{"formula": "Ta2NbPN2", "sg": "Pm", "xc": "PBEsol", "formation energy [eV/atom]": -0.97}
{"formula": "ClCu2N", "sg": "P-4m2, no. 115", "xc": "SevenNet-l3i5 (machine-learned potential)", "remark": "doubtful: it relaxed to a cell whose proportions differ from the given one's by over 8%; without LO-TO splitting", "highest zone-center phonon [cm-1]": 496}